| Formula | Space group | System | Method | Number of unpaired electrons in the +1 charge state | Number of unpaired electrons in the 0 charge state | Number of unpaired electrons in the -1 charge state |
|---|---|---|---|---|---|---|
| BaGeTeO6 | #188 | La on the Ba site (LaBa) | r²SCAN with HSE06 band edges | 0.00 | 1 | 0.00 |